Simulation summary

Within mBEEF, the point defect Ti_Hg in zinc blende HgSe (1 of 16 replaced) (remark: doubtful: the moment doesn't fit the electron count, so bands are partly filled on this k-mesh) is found to have a net μ_spin per cell of 1.442 Bohr magnetons and a maximum local spin moment of 1.209 Bohr magnetons.